Q: What does PBEsol give for PbCaZr₂O₆ [P4/mmm, No. 123] (remark: without LO-TO splitting)?
A: The highest optical phonon frequency at Γ is 788 cm-1.

Q: What does PBE give for In₃Al₃B₂N₈ [P3m1, No. 156]?
A: The cell volume per atom is 11.4 Å3/atom.